Computed values

compound & system & functional & shortest distance from the molecule's Hf to the surface's W [Å] & shortest distance from the molecule's N to the surface's W [Å] & height of the precursor's Hf above the undisturbed layer's top heavy atom [Å] & net Bader charge of the adsorbed molecule [e] \\
\hline
bare W(110) surface & tetrakis(dimethylamido)hafnium adsorbed on a full inhibitor layer of benzenethiol (bound by PhSH → C6H5S* + ½ H2; 2.0 per nm²), less one molecule per cell,, 1.48 nm² cell & r2SCAN+rVV10 & 3.20 & 2.27 & 0.7 & -0.19 \\